Simulation summary

## molybdenum nickel silicide Mo$_{9}$NiSi$_{6}$ (space group C2, No. 5)
LDA (VWN) results
density of states within about 0.4 eV of the Fermi level: 0.629 states/eV per atom

## Sn$_{4}$S$_{3}$SeTe$_{4}$ (space group Cm, No. 8), neutral selenium vacancy (VSe), periodic cell with 48 atoms
optB88-vdW results
density of states within about 0.4 eV of the Fermi level: 0.335 states/eV per atom

## intermetallic FeNiAl$_{2}$ (space group P4/mmm, No. 123), copper replacing nickel (CuNi), 1 of 8 replaced
DFT-PBEsol results
density of states within about 0.4 eV of the Fermi level: 0.625 states/eV per atom

## intermetallic Ti$_{3}$Al (space group I4/mmm, No. 139), neutral aluminum vacancy (VAl), periodic cell with 36 atoms
DFT-HSE06 results
density of states within about 0.4 eV of the Fermi level: 0.706 states/eV per atom

## intermetallic Ti$_{2}$MoCu (space group P4/mmm, No. 123)
DFT-r2SCAN results
density of states within about 0.4 eV of the Fermi level: 0.929 states/eV per atom

## V11Pt (space group Immm)
HSEsol results
density of states within about 0.4 eV of the Fermi level: 0.826 states/eV per atom

## vanadium tungsten nitride V$_{3}$W$_{3}$N$_{4}$ (space group P4mm, No. 99)
HSE12 results
density of states within about 0.4 eV of the Fermi level: 0.323 states/eV per atom

## ScZrP2 (space group R-3m), neutral Zr vacancy, 52-atom cell
DFT-r2SCAN results
density of states within about 0.4 eV of the Fermi level: 0.288 states/eV per atom

## hafnium titanium nitride HfTi$_{5}$N$_{6}$ (space group P4/mmm, No. 123)
DFT-r2SCAN results
density of states within about 0.4 eV of the Fermi level: 0.406 states/eV per atom

## Co$_{2}$Te$_{2}$ClBr (space group Pmm2, No. 25), neutral tellurium vacancy (VTe) (site 2 of 2), periodic cell with 24 atoms
rVV10 results
remark: doubtful
density of states within about 0.4 eV of the Fermi level: 0.892 states/eV per atom

## intermetallic Zr$_{4}$Sn (space group Imma, No. 74)
DFT-PBEsol results
density of states within about 0.4 eV of the Fermi level: 1.138 states/eV per atom
shear modulus (Hill average): 35.26 GPa
Young's modulus (Hill average): 95.30 GPa
Poisson's ratio (Hill average): 0.352

## Ir7In (space group Fm-3m)
HISS results
density of states within about 0.4 eV of the Fermi level: 0.491 states/eV per atom

## intermetallic CaMg$_{6}$Y (space group P4/mmm, No. 123), lithium replacing magnesium (LiMg) (site 1 of 2), 1 of 24 replaced
DFT-HSE06 results
density of states within about 0.4 eV of the Fermi level: 0.551 states/eV per atom

## intermetallic Ti$_{4}$NbAl$_{5}$ (space group Cm, No. 8), silicon replacing aluminum (SiAl) (next to 6 Al, 2 Nb and 4 Ti), 1 of 15 replaced
DFT-PBEsol results
density of states within about 0.4 eV of the Fermi level: 0.767 states/eV per atom

## intermetallic CaMgY$_{2}$Au$_{4}$ (space group R$\bar{3}$m, No. 166)
DFT-HSE06 results
density of states within about 0.4 eV of the Fermi level: 0.443 states/eV per atom

## intermetallic NbV$_{2}$W$_{9}$ (space group Immm, No. 71)
DFT-HSE06 results
remark: doubtful: the average over energy may be far from the value at the Fermi level itself, and can even change the other way
density of states within about 0.4 eV of the Fermi level: 0.348 states/eV per atom